First-principles data

Crystal & Symmetry & Case & Theory & Remark & E_form [eV] \\
\hline
tetragonal scandium aluminum nitride Sc2AlN3 & #139 & neutral N vacancy (V_N) (next to 4 Al and 2 Sc), 30-atom supercell, elemental reference states & DFT-PBE & - & 2.56 \\
trigonal indium aluminum antimonide In2AlSb3 & #156 & neutral Sb vacancy (V_Sb) (next to 3 Al and 1 In), 24-atom supercell, elemental reference states & PBE+D3(BJ) & doubtful & 2.82 \\